Simulation summary

Crystal	Symmetry	Method	Remark	Result
Ca3PbSe4	#221	r2SCAN meta-GGA	the crystal is unstable	energy to release solid Se 1.25 eV per Se atom
Na2MgO2	#164	DFT (PBE)	-	formation energy per atom -1.59 eV/atom
ThAuSi	#187	linear response in PBEsol	-	total EPC strength 1.26
Tc2MnB3	#62	r2SCAN meta-GGA	-	maximum atomic magnetic moment μ_max 2.73 Bohr magnetons; volume magnetization μ0M 0.00 T; unsigned degree of spin polarisation at EF 0.0 %; ferromagnetic stabilization energy relative to the lowest competing magnetic order -8 meV per magnetic atom